Calculated properties

compound & case & functional & remark & activation energy (E_a) relative to the adsorbed reactant state [eV] \\
\hline
the reaction RuCp2* → Ru(Cp)* + (Cp)* on Ru(0001) precovered with 5.0 O per nm² & 1.59 nm² cell & RPBE//rev-vdW-DF2 & DFT didn't follow the whole path; the reactant is unbound in this method, so this means little & 1.80 \\